Calculated properties

Crystal & Space group & Case & Theory & Remark & Result \\
\hline
pseudomorphic Si$_{0.5}$Ge$_{0.5}$/Si(001) & - & Si atom (bonded to 3 Si at 2.35 to 2.39 Å; 2.1 Å from the defect's centre; 0.7 Å into the Si0.5Ge0.5 from the interface) at a Si vacancy (charge -1; spin moment 1 μB; 2.1 Å into the Si0.5Ge0.5 from the interface) in a stack & PBEsol ΔSCF on HSE06 geometries & atoms' shifts narrowly missed their lab check; one small model of the interface; the mean of any spin-split line; includes a move of the unpaired electrons, which photoemission may not show; the frozen core made Si's shifts 12% too large in test molecules & Si 2p XPS chemical shift relative to the average binding energy inside defect-free Si$_{0.5}$Ge$_{0.5}$ -0.74 eV \\
SiHCl$_3$* dissociation to SiHCl$_2$* + Cl* over I-precovered (5.9 nm⁻²), Si-terminated C54-TiSi$_2$(111) & - & surface cell area 1.36 nm² & RPBE//rev-vdW-DF2 & not checked against measurements; the surface itself rearranges; an adsorbed state may be short-lived; the layer has a lower arrangement that the search missed & reaction energy E$_{rxn}$, non-interacting separate adsorbates 1.32 eV \\
Al substituting for Si at the coincidence interface of tetragonal MoSi2(110) with Ta-terminated WC-type TaN(0001) & - & one solute atom per 0.71 nm², matched at 4:9 surface cells, rotated by 0.1°, TaN strained by 2.8% and 2.5% & r²SCAN & not checked against measurements; an idealized interface, with no sites tried inside the TaN & solute segregation energy to the energetically preferred site from a substitutional site in bulk MoSi$_2$ (negative if bound) -0.27 eV \\
gas-phase ligand exchange Rh(hfac)(CO)2 + SiH2Cl2 → RhCl(CO)2 + SiH2ClOC(CF3)(CHC(CF3)(O)) & - & hfac: hexafluoroacetylacetonate & transition-state theory with Eckart tunneling on PW6B95-D3(BJ)//ωB97X-D3(BJ) & not checked against measurements; a lower saddle may exist & log10 of the high-pressure-limit rate constant (cm³ molecule⁻¹ s⁻¹) at 100 °C -28.1; log10 of the high-pressure-limit rate constant (cm³ molecule⁻¹ s⁻¹) at 200 °C -25.4; log10 of the high-pressure-limit rate constant (cm³ molecule⁻¹ s⁻¹) at 300 °C -23.7; log10 of the high-pressure-limit rate constant (cm³ molecule⁻¹ s⁻¹) at 400 °C -22.4 \\
BSG (Si$_{30}$B$_8$O$_{72}$, B:Si = 4:15) & - & reaction Si-O + HCl → Si-Cl + H-O of one molecule with one Si-O bond, for one 1.62 Å Si–O bond chosen for its low-energy transition state, attacked Si coordinated by 4 O, leaving O by 2 Si, Si–O–Si angle 127° & r2SCAN+rVV10 & not checked against measurements; the glass is a bond-switching model & energy of the pre-reaction complex relative to the gas-phase molecule and the bare glass -0.44 eV \\
Si3Ge (P-4m2) with N on 1.56% of the Ge sites (1.9×10²⁰ cm⁻³) & - & ordered alloy, periodic array of neutral dopants, at the undoped r2SCAN lattice, site symmetry m, no spin-orbit coupling & TASK on r2SCAN geometries & not checked against measurements; another form is close in energy, and other methods may prefer it; one dopant per cell can't show mixed charge states & host-band free-carrier count per dopant 0.00 \\
clean GaP(110) surface & - & reaction H2O(g) → OH* + H* (dissociative adsorption; OH goes to the Ga atom and H to the P atom) at two bonded surface atoms (bare Ga and bare P), 1.25 nm² supercell & r2SCAN+rVV10 & - & equilibrium length of the product's newly created O-Ga bond 1.81 Å; equilibrium length of the product's newly created H-P bond 1.42 Å \\
Zn transport along the Σ9 (221) symmetric [1-10]-tilt grain boundary in face-centered cubic Rh & - & - & PBEsol & the same calculation in r2SCAN missed its lab check & ΔE$_{sub}$ of Zn relative to the most stable Zn state there 0.00 eV; E(Zn_Rh + V_Rh pair) − E(most stable Zn state there) 1.12 eV; ΔE$_{int}$ for Zn (interstitial or interstitialcy, relative to the most stable Zn state there) 1.20 eV \\
zinc-blende GaAs & F-43m & B on Ga's site next to O on As's site, charge +1, Cs symmetry & HSE06 at r2SCAN's lattice & the structure may be metastable in r2SCAN & B-O bond distance at the defect in the 64-site cell with one k-point 1.308 Å \\
step in which adsorbed TiCl$_4$ and adsorbed SiI$_3$ react to give adsorbed TiCl$_3$ and adsorbed SiClI$_3$ on Si/Ti-terminated Ti$_5$Si$_3$(0001) & - & - & rev-vdW-DF2 & this method missed its lab check; the program warned about an electronic state; close to its periodic image, so may depend on the cell's size; a much lower path may exist; the path's real top is probably higher; only an estimate, as no saddle converged & reaction barrier referenced to the separately adsorbed reactants 2.34 eV \\
HfO$_2$:(La,Nb) in the polar Pca2₁ phase, on 6.25% and 6.25% of cation sites respectively & - & (001) film with ε$_{xx}$ = ε$_{yy}$ = +2% in the film plane, one Hf$_{28}$La$_2$Nb$_2$O$_{64}$ SQS supercell, homogeneous reversal, former spacer layers carrying the polarization afterwards and former polar layers acting as spacers & PBEsol & the same calculation in r2SCAN+rVV10 missed its lab check; real films switch at far lower fields & forward intrinsic coercive field (maximum-slope estimate from the switching path) 23.8 MV/cm; E$_c$ (intrinsic, max. path slope, backward) 24.9 MV/cm \\
SiHCl3 adsorbed on Si-terminated PtSi(011) (axes b < a < c) precovered with 5.1 F per nm² & - & 1.58 nm² cell & r2SCAN+rVV10//rev-vdW-DF2 & the same calculation in rev-vdW-DF2 missed its lab check on clean surfaces & E$_{ads}$ (negative if bound) -0.43 eV; ΔE$_{ads}$ relative to the clean surface (positive = weaker adsorption) -0.01 eV \\
MgO & Fm-3m & Ga on Mg's site next to Sc on Mg's site, charge -1, spin 1/2, about C2v symmetry, nucleus: Sc with 6 O at 2.15 to 2.32 Å, part of the defect and with the most spin & HSE06 & transition-metal guests' couplings missed their lab check; the orbital term is left out, and may be large & A(⁴⁵Sc) principal value of smallest magnitude -56.8 MHz; scandium-45 principal hyperfine parameter of second-largest magnitude -61.5 MHz; eigenvalue of the hyperfine matrix A(⁴⁵Sc) with the largest absolute value -166 MHz; core-polarisation contribution to A$_{iso}$(⁴⁵Sc) -127 MHz \\
gaseous RhH(SH)Cl3 & - & - & ωB97M-V//ωB97X-D3(BJ) & the singlet is spin-contaminated, so the true gap may be twice this; a species has a lower, rearranged form & S–T gap (E$_{singlet}$ − E$_{triplet}$) 4.5 kJ mol⁻¹ \\
the gas-phase protolysis Al(CH3)2Cl + CH3SH → Al(CH3S)(CH3)Cl + CH4 & - & - & ωB97M-V//ωB97X-D3(BJ) & - & H(products) − H(reactants) at 298 K -102.3 kJ mol⁻¹; reaction Gibbs free energy (T = 100 °C, p = 1 bar) -90.4 kJ mol⁻¹; reaction Gibbs free energy (T = 200 °C, p = 1 bar) -86.9 kJ mol⁻¹; reaction Gibbs free energy (T = 300 °C, p = 1 bar) -83.1 kJ mol⁻¹; reaction Gibbs free energy (T = 400 °C, p = 1 bar) -79.3 kJ mol⁻¹ \\
amorphous ternary oxide containing indium and zinc in a mole ratio of 1 to 2 & - & O atom (neighbours Zn at 1.96 Å (which has 4 O), Zn at 2.09 Å (4 O), Zn at 2.10 Å (4 O), In at 2.21 Å (5 O); 3.03 Å from the defect) at an O vacancy (charge +2; the missing O was bonded to 4 Zn; nearest metals Zn at 2.0 Å, Zn at 2.4 Å, Zn at 2.8 Å, Zn at 2.8 Å and Zn at 3.1 Å), 1 eV broadening, energies calibrated against the measured ZnO peak & r2SCAN with half a core hole & not checked against measurements; a learned potential made the glass; includes a lasting rearrangement of the glass & O K-edge absorption cross section at the 1st of 4 peaks 1.21 Mb; cross section at the 2nd of 4 maxima in the O K-edge NEXAFS 0.99 Mb; O K-edge XAS peak height (absolute cross section, 3rd of 4 peaks) 0.49 Mb; O K-edge NEXAFS peak height (absolute cross section, 4th of 4 peaks) 0.50 Mb \\